DFT results

formula, functional, result
"F-43m InAs(110) on Fd-3m Si(110), fit 2", r2SCAN+rVV10, work of separation 1.66 J/m²; shortest distance across 2.36 Å; interface dipole -0.654 eV
"Fm-3m NaCl(100) with a Pm-3m LuPd(100) overlayer, fit 2", r2SCAN+rVV10, shortest distance across 2.81 Å; interface dipole 1.61 eV